Computed values

crystal	space group	functional	result
Ti3ZnN	P63/mmc	rMS-RPBEl	density of states within about 0.2 eV of the Fermi level 0.382 states/eV per atom
cubic Ta-Pt compound Ta$_3$Pt	Pm-3n, #223	PBEsol	density of states within about 0.2 eV of the Fermi level 1.230 states/eV per atom; shear modulus (Hill average) 104.3 GPa; Young's modulus (Hill average) 273.7 GPa; elastic constant C11 464.3 GPa; elastic constant C12 131.9 GPa; elastic constant C44 75.64 GPa